Simulation summary

With r2SCAN, we obtain for the recoil ejection of Ru from the surface of bare Ru(0001) (kick along the outward normal to the Ru atom, which has 9 Ru-Ru bonds to the surface and is outermost, 0.76 nm² cell at 0 K) a mean length of its Ru-Ru bonds to the surface (before the kick) of 2.66 Å, a net Bader charge of the kicked ruthenium atom prior to recoil of -0.06 e and an average Bader charge on the bonded Ru neighbours prior to recoil of -0.02 e.